Simulation summary

O vacancy in amorphous In–Ga–Zn–O with a cation ratio In:Ga:Zn of 2:1:2 (mean across sites) was studied in HSE06 (remark: a learned potential made the glass; probably too shallow; leaves out levels buried in the valence band, so may be too shallow; some of its traps are shallow in r2SCAN, and may ionise in a larger cell), where its EKS − E_CBM for the filled defect level, q = 0 equals -1.18 eV.